Computed values

We ran DFT-PBEsol on antimony diffusion along the Σ5 (210)[001] symmetric tilt grain boundary in fcc rhodium (remark: the same calculation in r2SCAN missed its lab check) and found that its migration barrier of the pair of substitutional Sb and a vacancy on Rh sites (along [001]) is 1.62 eV, its migration barrier of the pair of substitutional Sb and a vacancy on Rh sites (along [1-20]) is 2.38 eV, its migration barrier of the Sb interstitial or interstitialcy (along [001]) is 1.25 eV and its migration barrier of the Sb interstitial or interstitialcy (along [1-20]) is 1.84 eV.

We ran LAK with a full core hole on r2SCAN geometries on an O atom (neighbours Ga at 2.00 Å (which has 5 O), In at 2.11 Å (4 O), Zn at 2.14 Å (4 O), In at 2.26 Å (5 O); 2.76 Å from the defect) at an O vacancy (charge +2; the missing O was bonded to 2 In, 1 Ga and 1 Zn; nearest metals Ga at 2.0 Å, Zn at 2.0 Å, In at 2.2 Å, In at 2.7 Å and In at 2.8 Å) in InGaZnO4 in a low-density amorphous state at 5.53 g/cm³ (remark: such values missed their lab check; a learned potential made the glass) and found that its shift of the onset of the O K-edge absorption (relative to the same atom without the defect) is 0.26 eV and its shift of the centroid of the O K-edge absorption (relative to the same atom without the defect) is -0.20 eV.

When Ir_Al in 2H-aluminum nitride (total spin moment of 2 μB in the 0 charge state and 3 μB in the -1 charge state) is calculated with HISS (remark: such values missed their lab check), the emission width at 0 K (electron capture at charge 0) is 0.48 eV and the emission width at 0 K (hole capture at charge -1) is 0.45 eV.

We ran rev-vdW-DF2 on WOF3 adsorbed on the silicon-terminated (112) face of tetragonal WSi2 already covered with 12.1 oxygen atoms per square nanometer (cell cross-section 1.24 nm^2) (remark: this method missed its lab check on clean surfaces; the surface itself rearranges; the layer rearranges into a higher form than its reference, and a lower one may exist; an adsorbed state may be short-lived; may include a further rebuilding of the surface) and found that its change in adsorption energy from the clean surface (positive if weaker) is 1.61 eV.